First-principles data

InGaZnO4 (amorphous, quench rate = 270 K/ps), Zn atom (with a share of the trapped electrons; neighbours O at 1.96, 2.03 and 2.26 Å; nearest metal Zn at 2.76 Å; 1.49 Å from the defect) at an O vacancy (charge 0; the missing O was bonded to 2 In and 2 Zn; nearest metals Zn at 1.5 Å, Zn at 1.9 Å, In at 1.9 Å, In at 2.4 Å and Ga at 3.5 Å) by LAK ΔSCF on r²SCAN geometries (remark: not checked against measurements; a learned potential made the glass) => core-level Zn 2p binding-energy shift (relative to its element's mean in the defect-free film) 0.20 eV